| compound | symmetry | method | lattice constant a [Å] | lattice constant b [Å] | lattice constant c [Å] | density [g/cm³] | mean distance to the nearest neighbour [Å] | β of the conventional cell [°] |
|---|---|---|---|---|---|---|---|---|
| monoclinic TaNbS4 | P2/m, No. 10 | PBE+D3(BJ) | 5.748 | 3.323 | 5.757 | 6.072 | 2.464 | 90.07 |